{"compound": "B1 titanium carbide", "system": "biaxial ε∥ = +0.8%, (110) plane", "method": "PBEsol", "electron-phonon resistivity at 300 K [μΩ cm]": 13, "experimental value": "unstrained TiC (face-centred cubic, Fm-3m): resistivity = 68 μΩ cm (298 K)"}
{"compound": "delta′-LiAl₃", "space_group": "Pm-3m, #221", "method": "PET-OMAD-S (machine-learned potential)", "cell volume per atom [Å^3/atom]": 16}
{"compound": "Sr4Se3S", "space_group": "Pm-3m", "method": "PBEsol", "cell volume per atom [Å^3/atom]": 29}
{"compound": "tetragonal Ti₂CN", "space_group": "P4/mmm, #123", "method": "LDA", "cell volume per atom [Å^3/atom]": 9}